Q: What does DFT (PBEsol) give for Zn₃Al (R3̄m, no. 166)?
A: The electron-phonon resistivity at 300 K is 5.3 uOhm cm.

Task: estimate the r2SCAN meta-GGA result for Heusler ScCu₂Al.
Answer: electron-phonon resistivity at 300 K 13.4 uOhm cm

Q: What does r2SCAN meta-GGA give for VMoIrRh (Pmmm)?
A: The electron-phonon resistivity at 300 K is 14.3 uOhm cm.

Task: estimate the r2SCAN meta-GGA result for NiRu₂ (P3̄m1, no. 164).
Answer: electron-phonon resistivity at 300 K 16.1 uOhm cm

Task: estimate the r2SCAN meta-GGA result for Mo (Im-3m) (+3% uniaxial strain along [001]).
Answer: electron-phonon resistivity at 300 K 6.0 uOhm cm
Experimentally, unstrained Mo (bcc, Im-3m) has a resistivity of 5.2 μΩ cm (273 K).

Q: What does DFT (PBEsol) give for NiAs-type TiAs (P6₃/mmc, no. 194)?
A: The electron-phonon resistivity at 300 K is 37.6 uOhm cm.

Q: What does r2SCAN meta-GGA give for Mo₅Al (Cmmm, no. 65) (lattice parameters set to Nb₅Al values)?
A: The electron-phonon resistivity at 300 K is 60.0 uOhm cm.

Task: estimate the DFT (PBEsol) result for ScZrRu2 (Fm-3m).
Answer: electron-phonon resistivity at 300 K 4.2 uOhm cm

Q: What does r2SCAN meta-GGA give for CuAl₃ (Pm3̄n, no. 223)?
A: The electron-phonon resistivity at 300 K is 14.5 uOhm cm.

Q: What does r2SCAN meta-GGA give for TaRuAl (I4mm, no. 107) (lattice parameters set to MoRuAl values)?
A: The electron-phonon resistivity at 300 K is 53.5 uOhm cm.

Q: What does r2SCAN meta-GGA give for Sc3MgO (Pm-3m) (on the lattice of Sc3ZnO)?
A: The electron-phonon resistivity at 300 K is 22.0 uOhm cm.

Q: What does r2SCAN meta-GGA give for Nb3Ru4Cu (I4/mmm)?
A: The electron-phonon resistivity at 300 K is 29.9 uOhm cm.

Task: estimate the DFT (PBEsol) result for Ca2Li3Ga (Cm) (on the lattice of Ca2Au3Ga).
Answer: electron-phonon resistivity at 300 K 92.0 uOhm cm

Task: estimate the DFT (PBEsol) result for Ti₃ZnC (P6₃/mmc, no. 194).
Answer: electron-phonon resistivity at 300 K 65.6 uOhm cm

Task: estimate the DFT (PBEsol) result for Y₃CuGa₂Al₃ (P6̄2m, no. 189).
Answer: electron-phonon resistivity at 300 K 44.7 uOhm cm

Q: What does r2SCAN meta-GGA give for B19 NbPt?
A: The electron-phonon resistivity at 300 K is 18.1 uOhm cm.